r²SCAN predicts that the (001) surface of BiRhO3 (space group Pnma) has a γ_surf of 1.09 J m⁻².
r²SCAN+rVV10 gives the (021) facet of SiTeSe (space group No. 9) a γ_surf of 0.57 J m⁻².